{"formula": "Sn-for-W substitution at the (114)[11̄0] symmetric tilt grain boundary in WSi₂ with the C11b structure", "case": "A = 0.82 nm² per solute", "xc": "RPBE", "remark": "not checked against measurements", "segregation energy at the most stable site, relative to a substitutional site in bulk WSi₂ (negative = favorable segregation) [eV]": -2.32}